Simulation summary

Q: What does DFT-LDA give for WGe<sub>2</sub> in I4/mmm (remark: doubtful: it includes the strain energy of another functional's geometry)?
A: The formation energy is 0.02 eV/atom.

Q: What does DFT (PBEsol) give for NaNbO<sub>2</sub> in P-6m2?
A: The formation energy is -2.28 eV/atom.

Task: estimate the r2SCAN+rVV10 result for Mn<sub>2</sub>Cr<sub>3</sub>AlS<sub>8</sub> in R-3m.
Answer: formation energy -1.22 eV/atom

Task: estimate the DFT (PBEsol) result for ordered Rb<sub>0.8</sub>Cs<sub>0.2</sub>H in R-3m.
Answer: formation energy -0.19 eV/atom